Computed values

- Al in Fm-3m, Ar trapped at a vacancy, Ar next to 12 Al: DFT (r2SCAN) minimum Ar-Al distance 2.96 Å, distance from Ar to the nearest ideal Al lattice site (vacant) 0.00 Å